* CuCo4AlSe8 [F-43m], -1% uniaxial strain along [111]: GGA-PBE (remark: doubtful: the k-points may have missed a band edge, or a crossing of bands) calculated E_gap 0.22 eV
* BeSe [P63/mmc]: GW (G₀W₀@LDA) calculated E_gap 1.01 eV [experiment: BeSe (adamantine, F-43m): band gap 4.3 eV (300 K)]
* SrSnSe2Te, 2D sheet: HSE calculated E_gap 0.00 eV
* cubic silicon nitride: PBE+D3(BJ) calculated E_gap 3.41 eV [experiment: band gap 5.05 eV (γ, spinel, direct)]
* CrSBr [Pmmn], at 4 GPa: rev-vdW-DF2 (remark: doubtful: the gap is so narrow that the bands may be crossed or inverted) calculated E_gap 0.11 eV [experiment: CrSBr (Pmmn) at ambient pressure: band gap 1.5 eV (single crystal, direct, approximate value)]
* Sc3InAlN5 [R3m], +2% uniaxial strain along [1-100], other dimensions held: GGA-PBE calculated E_gap 0.89 eV
* orthorhombic ZrTaSi4 [F222], at the lattice parameters of TiTaSi4: PBE+SOC calculated E_gap 0.00 eV
* tetragonal NiFe2Co [I4/mmm]: GGA-PBEsol calculated E_gap 0.00 eV